Calculated properties

crystal  space group  method  formation energy referenced to the P63/mmc phases of CaMg2 and SrMg2 [meV per atom]
SrCa3Mg8  P3m1, trigonal  PBE  2.465